* NbSi3C4 (P3m1): optB88-vdW DOS near EF (about ±0.4 eV) 0.254 states/eV per atom
* Sb₂STe₂ (C2/m, monoclinic), Bi-on-Te substitution (2-fold site), Bi doping level: 25%: PBEsol+D3 DOS near EF (about ±0.4 eV) 0.204 states/eV per atom
* Pt₅Pd₃ (P2/m, monoclinic), In-on-Pd substitution (next to 6 Pd and 6 Pt), In doping level: 8.33%: rev-vdW-DF2 (remark: doubtful) DOS near EF (about ±0.4 eV) 1.357 states/eV per atom
* cuprostibite (dicopper antimonide), Ni-on-Cu substitution (12-fold site), (001)-oriented, in-plane biaxial strain of -1.5%, 1 of 16 sites doped: vdW-DF-cx DOS near EF (about ±0.4 eV) 0.320 states/eV per atom
* Ir2Rh3NiAl6 (Pmmm): optB86b-vdW DOS near EF (about ±0.4 eV) 0.382 states/eV per atom
* CaHfCd₆ (P4/mmm, tetragonal), neutral Cd vacancy defect (site 1 of 2), supercell of 32 atoms: GGA-PBEsol DOS near EF (about ±0.4 eV) 0.637 states/eV per atom
* WAs (P6₃mc, hexagonal), (101̄0)-oriented surface, film thickness 7.9 Å: revPBE (remark: doubtful) DOS near EF (about ±0.4 eV) 0.830 states/eV per atom
* niobium diselenide (NbSe₂) (P6₃/mmc, hexagonal), neutral Nb vacancy defect, supercell of 24 atoms: PBE+D3(BJ) DOS near EF (about ±0.4 eV) 0.593 states/eV per atom
* ordered Si₀.₅Ge₀.₂₅Sn₀.₂₅ (P3m1, trigonal): LDA DOS near EF (about ±0.4 eV) 0.108 states/eV per atom
* Ni₃Cu₃Sn₂ (P6̄m2, hexagonal): GGA-PBEsol DOS near EF (about ±0.4 eV) 0.517 states/eV per atom
* lithium osmate (LiOsO₃) (R3̄c, rhombohedral): LDA DOS near EF (about ±0.4 eV) 0.534 states/eV per atom
* Ta₆CN₂ (P312, trigonal), neutral N vacancy defect (site 1 of 2), supercell of 27 atoms: revTPSS DOS near EF (about ±0.4 eV) 0.446 states/eV per atom
* Hf₄S₂Se₃Te₃ (P3m1, trigonal): vdW-DF-cx DOS near EF (about ±0.4 eV) 0.194 states/eV per atom
* TiPt₃SSe₇ (Pm, monoclinic), P-on-Se substitution (site 2 of 7), 1/14 substitution: PBE+D3(BJ) DOS near EF (about ±0.4 eV) 0.236 states/eV per atom
* silicon carbide (SiC) (Cm, monoclinic), B-on-C substitution (next to 2 C and 2 Si), 1/15 substitution: LAK DOS near EF (about ±0.4 eV) 0.042 states/eV per atom
* CrMo (Pm3̄m, cubic): WC (remark: doubtful) DOS near EF (about ±0.4 eV) 0.690 states/eV per atom, mixing energy relative to Cr and Mo in the Im3̄m structure 60.18 meV/atom